Computed values

Within HSE06, Pb3Ru4Mn (I4/mmm, #139) is found to have a DOS within ~0.4 eV of EF of 0.369 states/eV per atom and a highest spin moment of any atom of 4.370 Bohr magnetons.
Pb2SnMg2Se5 (I4mm) was studied in HSE12s, where its theoretical band gap Eg equals 0.94 eV.
Al3Zn3Hf2 (Pmmm, #47) was studied in PET-MAD-S 1.6 (machine-learned potential), where its atomic volume equals 16.2 Å³/atom.
Within HSE06, RhMgF6 (P-3, #147) is found to have a net magnetization of 0.12 μ_B/atom.